First-principles data

| Crystal | Symmetry | System | Theory | Remark | Result |
|---|---|---|---|---|---|
| β-phase Si3N4(0001) with F at 6.0 per nm² and NH at 6.0 per nm² | - | one impact of a neutral 50 eV Ar atom, incident along the surface normal, aim point 0.1 Å from the topmost Si, trajectory 0.93 Å from F (1.1 Å above the top) and 0.10 Å from Si (0.1 Å below the top), T = 0 K, at peak force on the projectile | PBEsol on r²SCAN geometries | not checked against measurements; one trajectory, not a mean | potential energy referenced to the undisturbed surface and a distant projectile 17.98 eV |
| amorphous InGaO_x (In/Ga = 1/5) | - | Ga atom (bonded to 4 O at 1.78 to 1.86 Å), pristine, quenched model 3 | r²SCAN | such values missed their lab check; a learned potential made the glass | ⁷¹Ga quadrupole coupling C_Q (eQV_zz/h) -16.6 MHz; asymmetry parameter of the nuclear quadrupole interaction 0.45 |
| gaseous Ru(allyl)(CO)3 | - | name: (allyl)tricarbonylruthenium | binary-encounter-Bethe (BEB) theory on G0W0 levels//ωB97X-D3(BJ) | not checked against measurements | σ_max (total electron-impact ionization) 23.2 Å²; electron energy at which the ionization cross section peaks 81 eV |
| amorphous InGaO_x (In/Ga = 3/1) | - | Ga atom (bonded to 6 O; 2.60 Å from the defect) at interstitial H (charge +1; as a hydroxyl; nearest metals In at 2.6 Å, Ga at 2.6 Å, Ga at 2.7 Å, In at 2.9 Å and In at 2.9 Å) | HSE06 on r²SCAN geometries | such values missed their lab check; a learned potential made the glass | ⁷¹Ga quadrupole coupling C_Q (eQV_zz/h) 15.0 MHz |
| BAs | F-43m | (110) surface, 18.6 Å slab, relaxed in the 1×1 cell, cut between atomic planes 1.69 Å apart, with B and As outermost on both sides | r²SCAN | may be a surface state | ionisation potential (vacuum level minus highest occupied level) 5.24 eV |
| β-ZrF4(100) | - | reaction Zr(tfac)3* + F* + Htfac(g) → Zr(tfac)4* + HF(g) (tfac = trifluoroacetylacetonate) at a top Zr atom (originally bonded to 6 F), 1.54 nm² cell | RPBE//r²SCAN+rVV10 | not checked against measurements; a state may be metastable; crowded by its periodic images | reaction energy of the ligand uptake step 1.57 eV |
| a free-standing (001) film of 6 cation layers cut from polar orthorhombic (Pca21) Hf0.5Zr0.5O2 | - | polar axis c, Hf and Zr in alternate planes, 1×2 cell, with 2 × (OH⁻ added on the positive face and H⁺ added on the negative face), doped with 2 Ga for Hf and 1 O vacancy per 53 Å² cell, dopants in the outermost cation layer at the polarization's positive face | r²SCAN+rVV10 | not checked against measurements; sensitive to the arrangement of H | change in the vacuum level difference across the slab relative to the undoped slab (positively polarised face minus negatively polarised face) 0.10 eV |
| Ga3AlP4 | P-43m | interstitial Fe, an ordered alloy, with the pure elements as reservoirs | HSE06 | a lower state may be missing; a hybrid suits this metal reservoir poorly; not checked against measurements | midgap formation energy 1.86 eV; lowest-formation-energy charge state at midgap 1 e; ΔEf(q = +2) with the Fermi energy at the VBM 0.18 eV; ΔEf(q = +1) with the Fermi energy at the VBM 0.71 eV; ΔEf(q = 0) with the Fermi energy at the VBM 2.54 eV |
| NbAl3 | I4/mmm | Ge migration by the vacancy mechanism, on Al's site, paired with a vacancy of Al | r²SCAN | this method missed its lab check | diffusion activation energy at constant vacancy concentration 0.85 eV |
| Al(acac)(CH3)* → Al(CH3)* + acac* on Mo(111) | - | acac: acetylacetonate | rev-vdW-DF2 | - | transition-state Al–O bond length for the bond being broken 3.17 Å; abs(ν_imag) at the TS, rigid slab 45 1/cm; net QTAIM charge on the adsorbate in the transition state -1.21 e; ZPE correction to Ea,fwd -0.06 eV |
| the reaction Rh(cod)(Cp)* → Rh(cyclo[CH2CH2CHCHCH2CHCHCH])(Cp)* + H* on Rh(100) | - | cod: 1,5-cyclooctadiene | harmonic transition-state theory on optB88-vdW//rev-vdW-DF2 | the same calculation in rev-vdW-DF2 missed its lab check on barriers | log10 of the rate constant of the forward reaction in s⁻¹ at 200 °C 3.5; log10 of the rate constant of the forward reaction in s⁻¹ at 300 °C 5.1; log10 of the rate constant of the forward reaction in s⁻¹ at 400 °C 6.3; log10 of the reactive sticking coefficient at 300 °C 0.0 |
| α-cristobalite SiO2(101) with 4.9 single silanols per nm² | - | reaction O-Si(NMe2)3* + NH3 → O-Si(NH2)(NMe2)2* + HNMe2 (co-reactant's ligand exchange; following O-H* + Si(NMe2)4 → O-Si(NMe2)3* + HNMe2; the grafted Si is bonded to one O of the surface), 1.63 nm² cell | r²SCAN+rVV10 | - | highest occupied level of the slab relative to the vacuum level after the reaction and removal of any gaseous product -5.32 eV; energy of the slab's lowest unoccupied state relative to the vacuum level after reaction and removal of any gas-phase product -0.88 eV; change in outward dipole moment per cell from the pre-reaction to the post-reaction surface (any gaseous product removed) 0.03 e Å |
| intermediate of the gas-phase ligand exchange Ti(N(CH3)2)2Cl2 + AlH3 → TiH(N(CH3)2)2Cl + AlH2Cl | - | in the singlet state, with the new bonds and those yet to be cleaved | PBE0-D3(BJ)//ωB97X-D3(BJ) | not checked against measurements | enthalpy change from the free reactants at 298 K -97.4 kJ mol⁻¹ |
| splitting of surface-bound SiH3N(CH3)2 into adsorbed SiH2N(CH3)2 and one hydrogen adatom on the silicon-terminated (111) face of CoSi2 precovered with 5.4 cobalt atoms per square nanometer | - | surface cell area 1.12 nm² | rev-vdW-DF2 | this method missed its lab check on clean surfaces' barriers; no saddle was found on the path | apparent activation energy along the proposed path, relative to the reactant in the gas phase -2.97 eV |
| wurtzite Zn0.67Mg0.33O with Ca on 8.33% of the cation sites | - | stress-free, one quasi-random Zn28Mg16Ca4O48 cell, uniform polarization reversal through the layered hexagonal structure | r²SCAN+rVV10 | this method missed its lab check; real films switch at far lower fields | intrinsic coercive field from the maximum slope of the switching path, forward 9.3 MV/cm; backward intrinsic coercive field (maximum-slope estimate from the switching path) 9.7 MV/cm |
| N_O near the a-Al2O3/a-InGaZnO4 interface | - | within a-Al2O3, 5.2 Å beyond interface 2, first shell of 3 Al | HSE06 | one site in one model; a metastable level; includes a wider rearrangement of the stack; not converged with the cell's size; this method missed its lab check; includes rebonding | vertical charge transition level above the VBM of amorphous InGaZnO4 (charge +1 → +2) 0.08 eV; E(q = +2, geometry of q = +1) − E(q = +2, relaxed geometry) 2.10 eV; offset ΔQ of the potential energy minima in the configuration coordinate diagram, +2/+1 6.9 amu^½ Å |
| oxidative addition reaction Rh(Me-amd)(CO)2(g) + HBr(g) → RhH(Me-amd)Br(CO)2(g) | - | Me-amd: N,N'-dimethylacetamidinate | ωB97M-V//ωB97X-D3(BJ) | this method missed its lab check on transition metals' reaction enthalpies; the path may end in a higher isomer of the product | H(products) − H(reactants) at 298 K -48.0 kJ mol⁻¹; Gibbs free energy of reaction at 100 °C and 1 bar 11.8 kJ mol⁻¹; Gibbs free energy of reaction at 200 °C and 1 bar 28.0 kJ mol⁻¹; Gibbs free energy of reaction at 300 °C and 1 bar 44.1 kJ mol⁻¹; Gibbs free energy of reaction at 400 °C and 1 bar 60.1 kJ mol⁻¹ |
| CdMg3Te4 | P-43m | Zr atom occupying a Mg lattice site, alloy with ordered site occupancies | HSE06 | - | luminescence band width at 300 K for capture of an electron by the defect with charge +2 0.28 eV |
| reaction Cu(Cp)* → Cu(cyclo[CCHCHCHCH])* + H* on Al/Cu-terminated η2-CuAl(001) (axes b < c < a) | - | - | RPBE//rev-vdW-DF2 | - | activation energy from the adsorbed reactant 1.49 eV |
| lanthanum-doped wurtzite ZnO (12.5% of the cation sites) with 6.25% compensating cation vacancies | - | no applied stress, one quasirandom Zn39La6O48 supercell, single-domain homogeneous reversal by way of the h-BN-type structure | r²SCAN | the same calculation in r2SCAN+rVV10 missed its lab check; real films switch at far lower fields | intrinsic coercive field from the maximum slope of the switching path, forward 18.6 MV/cm; backward intrinsic coercive field (maximum-slope estimate from the switching path) 16.0 MV/cm |
| one adsorbed tin atom at a step with a triangular microfacet (B type) on the (0001) surface of ruthenium | - | - | PBEsol | - | energy at the lower step edge relative to the terrace -0.755 eV |
| monoclinic Ga2O3 | - | Os atom occupying a Ga lattice site, Ga site in a shell of 6 O, mean radius 2.00 Å, charge states +2 and +1 with net moments of 3 μB and 2 μB respectively | DD-r²SCAN | such values missed their lab check | luminescence band width at 0 K for capture of an electron by the defect with charge +2 0.55 eV |
| amorphous In-Ga-Zn oxide (In:Ga:Zn = 2:1:3) | - | O atom (bonded to 2 Ga and 2 Zn; 2.29 Å from the defect) at an O vacancy (charge +2; the missing O was bonded to 2 Ga and 2 Zn; nearest metals Ga at 2.1 Å, Zn at 2.2 Å, Zn at 2.4 Å, Ga at 2.4 Å and Zn at 3.2 Å) | r²SCAN | not checked against measurements; a learned potential made the glass; without the cell's charged background, about 0.2 eV higher per unit of positive charge; with the core hole its sign may differ | initial-state O 1s core-level binding energy shift relative to the O average in the defect-free film 0.60 eV; initial-state O 1s core-level binding energy shift relative to the same atom in the defect-free structure 0.55 eV |
| amorphous HfO2 with 6.7 F atoms/nm² | - | N atom (bonded to 3 Si, and to Hf of the surface) of intact adsorbed trisilylamine, 0.84 nm⁻² coverage | r²SCAN ΔSCF on r²SCAN+rVV10 geometries | its lab check passed, but had no case like this; one small patch, and a learned potential made the glass; the surface is metastable, as it has a lower form | N 1s core-level binding energy (CLBE, from the surface's pre-adsorption vacuum level, aligned to one measured peak) 404.51 eV |
| a-In–Ga–Zn–O with cation ratio In:Ga:Zn = 2:1:2 | - | O atom (bonded to 2 In, 1 Ga and 1 Zn; to 1 In, 1 Ga and 2 Zn without the defect; 2.23 Å from the defect) at an O vacancy with one H 3.2 Å away (charge -1; as H on metal; the missing O was bonded to 1 In, 1 Ga and 2 Zn; the metals nearest to the vacant site are Ga at 1.5 Å, In at 1.9 Å, Zn at 2.2 Å, In at 3.0 Å and In at 3.6 Å) | HSE06 on r²SCAN geometries | such values missed their lab check; a learned potential made the glass; metals trap two of the electrons, and in HSE06 such forms are almost never as stable as charge +1 | NQCC C_Q for ¹⁷O 2.58 MHz |
| gas-phase conversion of Ru(NH2)F4 to Ru(NH2)2F3 via protonolysis by NH3 with release of HF | - | - | r²SCAN-D4//ωB97X-D3(BJ) | the same calculation in ωB97M-V missed its lab check on activation energies | ΔH‡ (298 K, doublet path, vs. separated reactants) -45.2 kJ mol⁻¹ |
| excess Zr atom in non-crystalline Ru50Zr50 | - | optimized from starting points in the largest free-volume pockets, avg. over sites | r²SCAN | not checked against measurements; a learned potential made the glass; other atoms move most in some hops | dissolution energy at the saddle point of the lowest-barrier hop, relative to bulk Zr 1.21 eV |
| pristine Al(111) | - | C atom (in C5H5; bonded to H and 2 C; one of 4 alike) of the adsorbed product of the step CoCp2 → Co(C5H5)* + C5H5*, 0.91 nm⁻² coverage | RPBE ΔSCF on r²SCAN+rVV10 geometries | not checked against measurements; the product may have lower forms | XPS chemical shift of C 1s vs. C bonded to 4 H in CH4(g) (adsorbate-free surface work function added) -2.76 eV |
| theta-Al2O3 | C2/m | Mg on Al's site next to Mg on Al's site, charge 0, spin 1, on the Al site with 6 O at a mean 1.93 Å and the Al site with 6 O at a mean 1.93 Å, about Ci symmetry, nucleus: O with 2 Al at 1.71 to 1.73 Å and 1 Mg at 1.96 Å, 2.85 Å from the atom with the most spin, mean of 2 alike | HSE06 | - | isotropic part of the ¹⁷O hyperfine tensor -2.08 MHz; anisotropic part b of the ¹⁷O hyperfine interaction (A∥ = a_iso + 2b) -2.32 MHz; quadrupolar coupling constant χ of oxygen-17 2.99 MHz; nuclear quadrupole coupling asymmetry η 0.33; spin density integrated over the atom's Voronoi cell 0.026 electrons; spin-up minus spin-down s occupation in the atom's PAW sphere 0.001 electrons |
| InSb | - | vanadium atom occupying an In lattice site | r²SCAN+rVV10 | - | unpaired electron count at charge 0 2; V site-projected magnetic moment inside the PAW augmentation sphere, defect charge 0 2.16 μ_B |
| aqueous H2O2/NH3 oxidation of the Si-H bond, with Si(OSiH3)2(SiH3)-H as a cluster model of the native oxide of silicon | - | multi-step oxidation pathway, 3 extra explicit waters, 1 mol L⁻¹ pre-associated etchant | PBE0-D3(BJ)/SMD//B3LYP-D4 | this method missed its lab check | overall free-energy barrier ΔG‡ (25 °C, largest climb from the reactants or any earlier minimum) 61.4 kJ mol⁻¹; log10 of the per-bond transition state theory rate in s⁻¹ at 25 °C with 1 M preformed etchant complex 2.0 |
| amorphous InZnO_x (In/Zn = 1/2) | - | In atom (bonded to 5 O; to 4 O without the defect; 2.99 Å from the defect) at an O vacancy with one H 3.9 Å away (charge -1; as H on metal; the missing O was bonded to 1 In and 3 Zn; the metals nearest to the vacant site are In at 1.7 Å, Zn at 1.8 Å, In at 2.4 Å, In at 2.5 Å and Zn at 3.2 Å) | r²SCAN | such values missed their lab check, which had only other elements; a learned potential made the glass; it may ionize in a larger cell; metals trap two of the electrons, and in HSE06 such forms are almost never as stable as charge +1; includes a lasting rearrangement of the glass; the sign means little, as η is near 1 | ¹¹⁵In nuclear quadrupole coupling constant (C_Q) 259 MHz; asymmetry parameter of the nuclear quadrupole interaction 1 |